Computed values

compound, space group, case, method, remark, result
α-Al2O3, R-3c, "Zn on Al's site next to a vacancy of Al, charge -2, spin 1, about C1 symmetry, nucleus: Al with 6 O at 1.80 to 2.06 Å, 1.87 Å from the atom with the most spin", HSE06, the isotropic part lacks core polarization, principal ²⁷Al hyperfine value (smallest in size) -8.42 MHz; principal ²⁷Al hyperfine value (middle in size) -9.88 MHz; principal ²⁷Al hyperfine value (largest in size) -10.4 MHz
elementary step CN* -> C* + N* on the Ir(100) surface, -, -, r²SCAN+rVV10//rev-vdW-DF2, not checked against measurements, reaction energy (each species adsorbed separately) -0.06 eV
the reaction SiH3N(CH3)2* → SiH2N(CH3)2* + H* on Sc/Si-terminated ScSi(010) (axes c < a < b), -, -, RPBE//rev-vdW-DF2, "no saddle, as the path falls straight to the products; the top lies below the separated reactants or products", energy of the proposed path's top above the adsorbed reactant -0.01 eV; energy of the proposed path's top relative to the gas-phase reactant -0.61 eV
"SiO2(101) (α-cristobalite, 4.9 single silanols/nm²)", -, "band of the symmetric Mo-Cl stretch of Cl bonded to Mo (one mode per cell) at the reacting site before the step O-MoCl4* + SiH4 → O-MoHCl3* + SiH3Cl (earlier: MoCl5 binds at O-H and loses Cl as HCl), slab model with a cell area of 1.6 nm²", rev-vdW-DF2, such values missed their lab check in r2SCAN+rVV10, harmonic wavenumber 391 cm-1
"p(2×1)-O/Mo(110) (0.5 ML, threefold hollow)", -, "N atom (in C3H8N; bonded to 2 C, and to 2 Mo of the surface) of reacted Hf(NEtMe)4 (split into C9H24HfN3 (on Mo and O) and C3H8N (on Mo)), surface concentration Γ = 0.55 nm⁻²", r²SCAN ΔSCF on r²SCAN+rVV10 geometries, "its lab check passed, but had no case like this; other products may be lower", "core-level N 1s binding energy (from the Fermi level, calibrated to one measured line) 398.08 eV"
(10-10) surface of AlN with one NH2 group on each outermost aluminum atom and one hydrogen atom on each outermost nitrogen atom, -, "reaction N-H* + SiH2(NEt2)2 → N-SiH2(NEt2)* + HNEt2 (first ligand exchange), computational cell spanning 0.93 nm^2", transition-state theory on HSE06-D3(BJ)//r²SCAN+rVV10, r2SCAN+rVV10 missed its lab check on barriers; a higher saddle may lie on the way; crowded by its periodic images, "log10 of the rate constant of crossing the barrier in s⁻¹ (from the adsorbed state, 100 °C) 1.1; log10 of the rate constant of crossing the barrier in s⁻¹ (from the adsorbed state, 200 °C) 3.3; log10 of the rate constant of crossing the barrier in s⁻¹ (from the adsorbed state, 300 °C) 4.7; log10 of the rate constant of crossing the barrier in s⁻¹ (from the adsorbed state, 400 °C) 5.7"
Si0.5Ge0.5(100)(2×1) with two H per dimer (one on each atom), -, "etch step (*Ge)2(*SiH)Ge• + XeF2(g) → (*Ge)2(*SiH)GeF + XeF(g) (the dangling bond taking F from XeF2), lateral cell size: 1.22 nm²", r²SCAN+rVV10, one random arrangement of the alloy, zero-point correction to the adsorption energy before reaction 0.01 eV
one additional Rh atom in an amorphous SiOₓ network with x = 1.5, -, "εF = Eg/2, referenced to the VBM", r2SCAN, not checked against measurements; the glass is a bond-switching model; no lower charge was tried, most stable charge state 0.00 e
"free-standing ZrO2 slab (parent phase: tetragonal P42/nmc, orientation: (112), cation layers: 8)", -, "indexed with a = 3.6 Å, b = 3.6 Å, c = 5.2 Å, O adatoms in a peroxo configuration, 1 per 37 Å² cell on each face", PBEsol on r²SCAN+rVV10 geometries, not checked against measurements; the bare film is only metastable, "energy change from the bare film (per O added as a peroxide, taking up O2, negative if favorable) -0.510 eV"
"H-saturated Si(100)-2×1 (two H per dimer, one on each Si)", -, "band of the C-C stretch of CH3 bonded to C (the lower in wavenumber of 2 such; 2 modes per cell) at the reacting site after the step Si-H* + Ir(acac)3 → Si-Ir(acac)2* + Hacac, slab model with a cell area of 1.2 nm²", rev-vdW-DF2, the product may have lower forms, mean length of the stretching bonds 1.505 Å
GaSb (F-43m) with Ge on 1.56% of the Ga sites (2.7×10²⁰ cm⁻³), -, "periodic array of neutral dopants, at the undoped r2SCAN+rVV10 lattice, no spin-orbit coupling", r2SCAN, not checked against measurements; the conduction band edge is ill-defined, shift on doping of the lowest level into which the conduction band edge splits -0.199 eV; spectral weight of the lowest level into which the conduction band edge splits 44 %; shift on doping of the second-lowest level into which the conduction band edge splits 0.056 eV; spectral weight of the second-lowest level into which the conduction band edge splits 52 %
bare Pd(111), -, "C atom (in C6H18N3Si; bonded to 3 H and N; 4.7 Å above the adsorbate-free surface's top heavy atom; one of 5 alike) of reacted SiH(NMe2)3 (split into C6H18N3Si (on Pd) and H (on Pd)), coverage 0.95 per nm²", r²SCAN on r²SCAN+rVV10 geometries, other products may be lower, Bader charge of C (ground state) 0.39 e; range of the initial-state C 1s shifts over the like atoms (highest less lowest) 0.12 eV
acid hydrolysis by H3O⁺ of the Si–H bond of the silicon model cluster Si(SiH3)(OH)2–H in water, -, "3 additional explicit water molecules, 1 M etchant, direct pathway without adduct formation", ωB97M-V/SMD//B3LYP-D4, "this method missed its lab check; probably too high, as the hydronium must stay beside the bond", "electronic energy of the reactant complex relative to the separated reactants -39.0 kJ/mol; electronic energy of the transition state relative to the separated reactants (Si-O forms, Si-H breaks and 2 H transfers) 56.9 kJ/mol; electronic energy of the product complex relative to the separated reactants -93.1 kJ/mol"
ruthenium, P63/mmc, "adsorbed Br* on the (0001) facet, unreconstructed vicinal (01-19) surface, close-packed A-type step (square microfacet), alternating A and B steps, average terrace width 10.5 Å, one Br per 8.1 Å of step length, Br at a step site bound to 2 step-edge Ru", r²SCAN+rVV10 on rescaled PBEsol geometries, not checked against measurements, energy relative to its best terrace site -0.20 eV
Cl_O in amorphous In-Ga-Zn-O (In:Ga:Zn = 1:3:2), -, O site originally coordinated by two Ga at 1.84 and 1.85 Å and one Zn at 1.99 Å, HSE06 (relaxed in HSE06), a learned potential made the glass; not checked against measurements; one site in one model, "Fermi level, counted upwards from the conduction band minimum, at which the ion takes two electrons and parts into a neutral O vacancy and a distant ion (charge +1) 0.10 eV"
amorphous InGaZnO4 of low density (5.24 g/cm³), -, "In atom (neighbours O at 2.13, 2.14, 2.19 and 2.26 Å; nearest metal Zn at 2.84 Å; 2.88 Å from the defect) with the most spin in its sphere at an O vacancy holding one H (charge 0; as H on metal; the missing O was bonded to 2 In and 1 Ga; nearest metals Ga at 2.0 Å, In at 2.3 Å, In at 2.9 Å, Ga at 3.0 Å and In at 3.5 Å)", r2SCAN, a learned potential made the glass; it may ionize in a larger cell; this form is never the stable one in HSE06, net s spin on the atom (in its PAW sphere) 0.139 electrons; net p spin on the atom (in its PAW sphere) 0.070 electrons; net d spin on the atom (in its PAW sphere) 0.008 electrons